Simulation summary

With RPBE//rev-vdW-DF2, we obtain for CH3 adsorbed on Al-terminated γ-TiAl(110) precovered with 15.3 Al per nm² (periodic surface cell of 1.37 square nanometres) (remark: the same calculation in rev-vdW-DF2 missed its lab check on clean surfaces) an energy of adsorption (negative = exothermic) of -2.33 eV and a change in adsorption energy relative to the clean surface (positive = weaker binding) of -0.76 eV.
Calculations on Al at the La position next to Y at the La position in A-La$_2$O$_3$ (charge -1, spin 1/2, about Cs symmetry, nucleus: Y with 7 O at 2.20 to 2.99 Å and 1 Al at 3.19 Å, part of the defect and with the most spin) with HSE06 yield a spin density integrated over the atom's Voronoi cell of 0.109 electrons, a local s-channel spin population (PAW-sphere projection) of 0.003 electrons, a N$_p$↑ − N$_p$↓ in the atom's PAW sphere of 0.010 electrons, an atomic d spin population ρ$_d$ (PAW sphere) of 0.070 electrons and a f-projected spin magnetization within the atom's PAW sphere of 0.003 electrons.
Calculations on the band of the bend of OH bonded to two Zr (the 3rd highest in wavenumber of 3 such; 2 modes per cell) at the reacting site before the step O-H* + HfCl4 → O-HfCl3* + HCl on hydroxylated (001) face of monoclinic-phase ZrO$_2$ with bridge-bonded OH at an areal density of 7.5 nm⁻² (slab model with a cell area of 1.1 nm²) with PBEsol (remark: such values missed their lab check in r2SCAN+rVV10; less sure, as it couples to atoms that were held) yield an intensity-weighted band center in the harmonic approximation of 609 cm^-1.
Calculations on the band of the antisymmetric C-H stretch of CH2 bonded to two C (one mode per cell) at the reacting site after the step Ru(chd)(CO)3 → Ru(chd)(CO)2* + CO (chd = 1,3-cyclohexadiene) on (101) surface of α-cristobalite SiO$_2$ with 4.9 Q³ silanols/nm² (slab model with a cell area of 1.6 nm²) with r2SCAN+rVV10 (remark: such values missed their lab check in r2SCAN+rVV10; the product may have lower forms) yield a harmonic frequency of 3064 cm^-1, a Morse estimate of the anharmonic vibrational wave number of 2930 cm^-1 and a ν̃_harm with H replaced by ²H of 2266 cm^-1.
Calculations on an Cl-decorated regular Si-Si bond near the Si$_4$O$_5$N$_2$/Si(001) interface (z = 1.0 Å into Si, with z = 0 at interface 1) with HSE06 (remark: one site in one model; the defect moves or rebonds away from this site; its rebonding leaves an atom further out short of a bond; this method missed its lab check) yield a one third of the trace of the 29Si hyperfine tensor A, atom with the most spin, charge state 0 of -215.6 MHz.
Calculations on Mg-doped SiGe (F-43m, 6.25% of Ge sites substituted, 1.5×10²¹ cm⁻³) (ordered alloy phase, periodic dopants in the neutral charge state, undoped r2SCAN lattice vectors, spin-orbit effects omitted) with r2SCAN (remark: not checked against measurements) yield a L-valley energy relative to the conduction band minimum in the undoped host of 0.421 eV.
With optB86b-vdW on r2SCAN geometries, we obtain for Li migration by the interstitial mechanism in Ta (P42/mnm) (remark: not checked against measurements; activation energies built on it missed their lab check) an E$_m$ along [001] of 0.74 eV and a migration barrier in all three dimensions of 0.78 eV.
Calculations on an O atom (neighbours In at 2.08 Å (which has 5 O), In at 2.11 Å (5 O), In at 2.27 Å (6 O), In at 2.27 Å (5 O)) in amorphous In-Zn oxide (In:Zn = 5:1) (defect-free, quenched sample 2, 1 eV broadening, energy scale calibrated to ZnO's measured peak) with LAK with a full core hole on r2SCAN geometries (remark: not checked against measurements; a learned potential made the glass) yield an O K-edge σ$_{abs}$ at peak 1 of 3 of 1.16 Mb, an O K-edge XANES peak height (absolute cross section, 2nd of 3 peaks) of 0.79 Mb and an absolute height of the 3rd of 3 oxygen K-edge absorption peaks of 0.64 Mb.
Calculations on an O atom (bonded to 4 In; 3.21 Å from the defect) at an O vacancy holding one H (charge +1; as H on metal; the missing O was bonded to 2 In and 1 Ga; nearest metals Ga at 2.0 Å, In at 2.3 Å, In at 2.7 Å, Zn at 3.7 Å and Ga at 3.8 Å) in amorphous In-Ga-Zn oxide (In:Ga:Zn = 10:1:1) with HSE06 on r2SCAN geometries (remark: such values missed their lab check; a learned potential made the glass) yield a NQCC C_Q for ¹⁷O of 2.67 MHz.
Calculations on a substitutional Cu atom in diamond-cubic Ge (Fd$\bar{3}$m) with r2SCAN yield a nearest-neighbour distance d$_{NN}$ of Cu (neighbour: Ge), charge 0 of 2.30 angstrom and an off-center displacement of Cu (charge state 0) of 0.00 angstrom.
With r2SCAN ΔSCF on HSE06 geometries, we obtain for an N atom (bonded to 2 H at 1.03 to 1.04 Å and 2 Si at 1.82 to 1.83 Å; bonded to the added H; 3.0 Å into the amorphous Si3N4 from the interface) at interstitial H (charge +1; 3.3 Å into the amorphous Si3N4 from the interface) in a stack of Si(111) with an overlayer of Si$_3$N$_4$ (remark: atoms' shifts narrowly missed their lab check; one small model of the interface) a N 1s BE shift (reference: mean peak position inside the amorphous Si$_3$N$_4$, defect absent) of 3.00 eV.
Calculations on a vacancy of Ti in anatase TiO2 (I41/amd) (net spin 1 μB at charge -1 and 0 μB at charge -2, in a metastable form at charge -1) with r2SCAN (remark: one charge is never the lowest (negative U); such barriers missed their lab check, and real ones can be far lower) yield a classical activation energy for electron capture at charge -1, from the CC diagram of 0.02 eV.
With ωB97X-D3(BJ), we obtain for the transition state of the gas-phase protolysis Ni(EtCp)2 + HI → Ni(EtCp)I + EtCpH (triplet path; EtCpH: 1-ethylcyclopentadiene) a r(Ni–C) for the bond being broken of 2.16 angstrom, a Mayer bond order for the Ni-C bond being cleaved of 1.47, a r(H–I) for the bond being broken of 1.96 angstrom, a Mayer bond order for the H-I bond being cleaved of 0.54, a forming Ni–I bond length of 3.90 angstrom and a Mayer bond index for the forming Ni-I bond of 0.05.
Calculations on the reaction Co(Me-amd)2* → Co(CH3NC(CH2)NCH3)(Me-amd)* + H* on Si-terminated CoSi2(111) precovered with 16.1 Si per nm² (1.49 nm² cell, Me-amd: N,N'-dimethylacetamidinate) with optB88-vdW//rev-vdW-DF2 (remark: the same calculation in rev-vdW-DF2 missed its lab check on clean surfaces' barriers) yield an energy barrier for the surface reaction from the adsorbed initial state of 1.41 eV and a transition-state energy relative to the gas-phase reactant of -2.53 eV.
With r2SCAN, we obtain for Co substituting for Al at the Σ5 (210)[001] symmetric tilt grain boundary in CsCl-type RuAl (one solute atom per 1.19 nm²) (remark: not checked against measurements) a min E$_{seg}$ vs. substitutional solute in bulk RuAl (E$_{seg}$ < 0: segregation favored) of -0.08 eV.
Calculations on an O atom (neighbours Ga at 1.87 Å (which has 4 O), Zn at 2.03 Å (4 O), In at 2.26 Å (6 O), In at 2.61 Å (6 O)) in a-In–Ga–Zn–O with cation ratio In:Ga:Zn = 2:2:1 (defect-free quenched configuration #8, spectral broadening 1 eV, measured ZnO peak used as the energy calibration standard) with r2SCAN with half a core hole (remark: not checked against measurements; a learned potential made the glass) yield an O K-edge σ$_{abs}$ at peak 1 of 2 of 1.08 Mb and an O K-edge XANES peak height (absolute cross section, 2nd of 2 peaks) of 1.14 Mb.